According to transition-state theory on r²SCAN+rVV10 (no better than guessing on published processes), the initial uptake of tricarbonyl(trimethylenemethane)ruthenium after the inhibitor (dimethylamino)trimethylsilane (100 Pa; a layer with a one-molecule gap in each cell wherever it stays) on bare Ru(0001) vs. monoclinic ZrO2(-111) hydroxylated to 4.5 nm⁻² bridging OH (at 10 Pa precursor) (remark: this method missed its lab check on sticking probabilities; first steps on ideal surfaces, not a film's selectivity; the limits are for a further step that takes 1 s or no time; this approach missed its lab check on selectivity; uptake on Ru(0001) may be too high) has a lower limit of log10 r_uptake(Ru(0001)) − log10 r_uptake(ZrO2) at 150 °C of 10.4 and an upper end of the range of log10(rate on Ru(0001) / rate on ZrO2) for uptake at 150 °C of 17.6.